Simulation summary

Zr3Co3Zn2Hg (Amm2), Pm order with 50% unlike pairs / HSE (remark: doubtful: it includes the strain energy of another functional's geometry) / energy relative to the Amm2 order with 33% unlike pairs -53.72 meV/atom
Zr3Pd3Al2Ga (Amm2), ordered, space group Amm2, 50% unlike pairs / LDA (remark: doubtful: it includes the strain energy of another functional's geometry) / energy relative to the Amm2 order with 33% unlike pairs -0.019 meV/atom